niobium ruthenium silicide (Nb<sub>2</sub>RuSi<sub>2</sub>) (space group No. 12) by B3PW91 (remark: doubtful) => computed widest DOS gap near the Fermi level E<sub>F</sub> 0.637 eV, computed energy separation between the highest filled and lowest empty states 0.637 eV
ordered Zr<sub>0.75</sub>Ti<sub>0.25</sub>N (space group No. 139), neutral Zr monovacancy (site 1 of 2), supercell size: 32 atoms, reference: pure elements by GGA-PBEsol => E<sub>f</sub> 3.84 eV
SrO<sub>4</sub>Cl<sub>2</sub>, neutral Sr monovacancy in a sheet, calculated in a cell of 28 atoms by HSE06 hybrid DFT (remark: doubtful: the run may have ended in a false, metastable or unconverged electronic or spin state) => electron affinity 3.85 eV
TiAgIn (space group C2/m), (001) surface, 9.6 Å film by r2SCAN meta-GGA => computed electronic band gap 0.00 eV